First-principles data

low-density amorphous structure of InGaZnO$_{4}$ at 4.75 grams per cubic centimetre, O atom (bonded to 2 Ga and 1 Zn at 1.84 to 2.07 Å), undefected host, quenched structure no. 8 / r²SCAN (remark: such values missed their lab check; a learned potential made the glass) / quadrupole coupling C_Q of ¹⁷O: 4.89 MHz / field-gradient asymmetry η: 0.63
a-Ga-Zn-O (cation ratio Ga:Zn = 1:1), O atom (bonded to 3 Zn; 3.12 Å from the defect) at interstitial H (charge -1; as a hydroxyl; nearest metals Zn at 2.5 Å, Ga at 2.6 Å, Zn at 2.6 Å, Zn at 2.6 Å and Zn at 2.6 Å) / HSE06 on r2SCAN geometries (remark: such values missed their lab check; a learned potential made the glass; it may ionize in a larger cell; metals trap two of the electrons, and in HSE06 such forms are almost never as stable as charge +1; includes a lasting rearrangement of the glass) / quadrupole coupling C_Q of ¹⁷O: 5.20 MHz
In-Ga-Zn oxide (amorphous, 1:3:6 metal atomic ratio), O atom (bonded to 4 Zn; 3.24 Å from the defect) at an O vacancy holding two H (charge +2; as one H on metal and a hydroxyl; the missing O was bonded to 1 Ga and 3 Zn; nearest metals Ga at 1.8 Å, Zn at 2.1 Å, Zn at 2.3 Å, Zn at 2.8 Å and Zn at 3.3 Å) / HSE06 on r2SCAN geometries (remark: such values missed their lab check; a learned potential made the glass; the structure isn't a minimum in HSE06) / quadrupole coupling C_Q of ¹⁷O: -2.40 MHz
In-Ga-Zn oxide (amorphous, 1:4:1 metal atomic ratio), O atom (bonded to 2 In and 1 Ga; 3.88 Å from the defect) at interstitial H (charge -1; as a hydroxyl; nearest metals Ga at 2.4 Å, Ga at 2.4 Å, Ga at 2.5 Å, In at 2.7 Å and In at 2.9 Å) / LAK on r2SCAN geometries (remark: such values missed their lab check; a learned potential made the glass; metals trap two of the electrons, and in HSE06 such forms are almost never as stable as charge +1; includes a lasting rearrangement of the glass; the sign means little, as η is near 1) / quadrupole coupling C_Q of ¹⁷O: -4.95 MHz
In-Ga-Zn oxide (amorphous, 4:2:3 metal atomic ratio), O atom (bonded to 2 In, 1 Ga and 1 Zn; 3.19 Å from the defect) at an O vacancy (charge +2; the missing O was bonded to 2 In, 1 Ga and 1 Zn; nearest metals Zn at 1.8 Å, Ga at 2.5 Å, In at 2.6 Å, In at 2.7 Å and Zn at 3.5 Å) / HSE06 on r2SCAN geometries (remark: such values missed their lab check; a learned potential made the glass; the structure isn't a minimum in HSE06) / quadrupole coupling C_Q of ¹⁷O: -1.59 MHz
In-Ga-Zn oxide (amorphous, 2:1:1 metal atomic ratio), O atom (bonded to 1 In, 1 Ga and 2 Zn at 1.89 to 2.14 Å), undefected host, quenched structure no. 6 / HSE06 on r2SCAN geometries (remark: such values missed their lab check; a learned potential made the glass) / quadrupole coupling C_Q of ¹⁷O: 4.61 MHz
a-Ga-Zn-O (cation ratio Ga:Zn = 1:2), O atom (bonded to 1 Ga and 2 Zn; 3.10 Å from the defect) at interstitial H (charge -1; as a hydroxyl; nearest metals Ga at 2.4 Å, Zn at 2.5 Å, Zn at 2.5 Å, Zn at 2.6 Å and Zn at 3.0 Å) / LAK on r2SCAN geometries (remark: such values missed their lab check; a learned potential made the glass; it may ionize in a larger cell; metals trap two of the electrons, and in HSE06 such forms are almost never as stable as charge +1) / quadrupole coupling C_Q of ¹⁷O: 5.14 MHz
amorphous In-Zn oxide (In:Zn = 1:3), O atom (bonded to 2 In and 2 Zn; 3.12 Å from the defect) at an O vacancy (charge +2; the missing O was bonded to 3 In and 1 Zn; nearest metals Zn at 1.7 Å, In at 2.6 Å, In at 2.7 Å, In at 2.8 Å and Zn at 3.2 Å) / r²SCAN (remark: such values missed their lab check; a learned potential made the glass; includes a lasting rearrangement of the glass) / quadrupole coupling C_Q of ¹⁷O: 1.87 MHz / field-gradient asymmetry η: 0.81
amorphous Ga-Zn oxide (Ga:Zn = 1:5), O atom (bonded to 1 Ga and 2 Zn; 3.18 Å from the defect) at an O vacancy holding one H (charge +1; as H on metal; the missing O was bonded to 1 Ga and 3 Zn; nearest metals Zn at 1.5 Å, Zn at 2.1 Å, Zn at 2.1 Å, Ga at 2.4 Å and Zn at 3.4 Å) / LAK on r2SCAN geometries (remark: such values missed their lab check; a learned potential made the glass) / quadrupole coupling C_Q of ¹⁷O: 5.27 MHz
amorphous Ga2O3, O atom (bonded to 3 Ga; 3.27 Å from the defect) (the higher in coupling of 2 such) at interstitial H (charge +1; as a hydroxyl; nearest metals Ga at 2.4 Å, Ga at 2.5 Å, Ga at 2.6 Å, Ga at 2.7 Å and Ga at 3.2 Å) / LAK on r2SCAN geometries (remark: such values missed their lab check; a learned potential made the glass) / quadrupole coupling C_Q of ¹⁷O: 4.52 MHz
In-Ga-Zn oxide (amorphous, 3:1:1 metal atomic ratio), O atom (bonded to 2 In and 1 Ga; 3.83 Å from the defect) at interstitial H (charge -1; as a hydroxyl; nearest metals Ga at 2.5 Å, In at 2.7 Å, In at 3.0 Å, In at 3.0 Å and In at 3.3 Å) / r²SCAN (remark: such values missed their lab check; a learned potential made the glass; it may ionize in a larger cell; metals trap two of the electrons, and in HSE06 such forms are almost never as stable as charge +1; includes a lasting rearrangement of the glass) / quadrupole coupling C_Q of ¹⁷O: 3.48 MHz / field-gradient asymmetry η: 0.82
In-Ga-Zn oxide (amorphous, 5:1:3 metal atomic ratio), O atom (bonded to 3 In; 3.67 Å from the defect) at interstitial H (charge -1; as H on metal; nearest metals Zn at 1.7 Å, Zn at 1.8 Å, Zn at 1.9 Å, In at 3.3 Å and In at 3.3 Å) / r²SCAN (remark: such values missed their lab check; a learned potential made the glass; usually not the lowest form at this charge) / quadrupole coupling C_Q of ¹⁷O: 6.15 MHz / field-gradient asymmetry η: 0.23
a-In$_{2}$O$_{3}$, O atom (bonded to 4 In; 3.93 Å from the defect) at interstitial H (charge +1; as a hydroxyl; nearest metals In at 2.5 Å, In at 2.5 Å, In at 2.7 Å, In at 2.8 Å and In at 2.9 Å) / LAK on r2SCAN geometries (remark: such values missed their lab check; a learned potential made the glass) / quadrupole coupling C_Q of ¹⁷O: 1.67 MHz
In-Ga-Zn oxide (amorphous, 3:1:2 metal atomic ratio), O atom (bonded to 3 In and 1 Zn; 3.33 Å from the defect) at interstitial H (charge -1; as a hydroxyl; nearest metals In at 2.6 Å, In at 2.6 Å, Ga at 2.7 Å, Zn at 2.8 Å and In at 3.1 Å) / r²SCAN (remark: such values missed their lab check; a learned potential made the glass; it may ionize in a larger cell; metals trap two of the electrons, and in HSE06 such forms are almost never as stable as charge +1) / quadrupole coupling C_Q of ¹⁷O: -1.51 MHz / field-gradient asymmetry η: 0.39
a-Ga-Zn-O (cation ratio Ga:Zn = 5:1), O atom (bonded to 3 Ga; 2.41 Å from the defect) at an O vacancy (charge +2; the missing O was bonded to 2 Ga and 1 Zn; nearest metals Ga at 2.0 Å, Zn at 2.4 Å, Ga at 2.9 Å, Ga at 3.0 Å and Ga at 3.1 Å) / HSE06 on r2SCAN geometries (remark: such values missed their lab check; a learned potential made the glass; includes a lasting rearrangement of the glass) / quadrupole coupling C_Q of ¹⁷O: 3.94 MHz
In-Ga-Zn oxide (amorphous, 1:2:1 metal atomic ratio), O atom (bonded to 2 In and 1 Ga at 1.83 to 2.27 Å), undefected host, quenched structure no. 3 / r²SCAN (remark: such values missed their lab check; a learned potential made the glass) / quadrupole coupling C_Q of ¹⁷O: 3.99 MHz / field-gradient asymmetry η: 0.13
amorphous In-Ga oxide (In:Ga = 1:1), O atom (bonded to 2 In and 2 Ga at 1.88 to 2.23 Å), defect-free, quenched sample 2 / r2SCAN with semicore states (remark: such values missed their lab check; a learned potential made the glass) / quadrupole coupling C_Q of ¹⁷O: -1.84 MHz
amorphous In-Ga-Zn oxide (In:Ga:Zn = 1:1:4), O atom (bonded to 1 In, 1 Ga and 2 Zn at 1.84 to 2.28 Å), defect-free, quenched sample 2 / r2SCAN with semicore states (remark: such values missed their lab check; a learned potential made the glass) / quadrupole coupling C_Q of ¹⁷O: 2.93 MHz
In-Ga-Zn oxide (amorphous, 2:3:1 metal atomic ratio), O atom (bonded to 1 In, 1 Ga and 2 Zn; 3.91 Å from the defect) at an O vacancy holding one H (charge +1; as H on metal; the missing O was bonded to 1 In and 2 Ga; nearest metals Ga at 2.0 Å, In at 2.0 Å, Ga at 2.4 Å, Ga at 3.5 Å and Zn at 3.5 Å) / r²SCAN (remark: such values missed their lab check; a learned potential made the glass) / quadrupole coupling C_Q of ¹⁷O: 2.84 MHz / field-gradient asymmetry η: 0.78
In-Ga-Zn oxide (amorphous, 1:1:2 metal atomic ratio), O atom (bonded to 1 Ga and 2 Zn at 1.85 to 1.95 Å), undefected host, quenched structure no. 5 / r2SCAN with semicore states (remark: such values missed their lab check; a learned potential made the glass) / quadrupole coupling C_Q of ¹⁷O: 4.40 MHz
amorphous In-Zn oxide (In:Zn = 1:1), O atom (bonded to 4 In; 3.12 Å from the defect) at interstitial H (charge -1; as H on metal; nearest metals In at 1.8 Å, In at 2.0 Å, In at 2.9 Å, In at 2.9 Å and In at 3.0 Å) / HSE06 on r2SCAN geometries (remark: such values missed their lab check; a learned potential made the glass; usually not the lowest form at this charge) / quadrupole coupling C_Q of ¹⁷O: -2.69 MHz